Calculated properties

crystal, functional, remark, work of separation [J/m²]
Ru(0001) deposited on CaZn2P2(0001), r2SCAN+rVV10, this method failed a lab check: work of separation, 2.29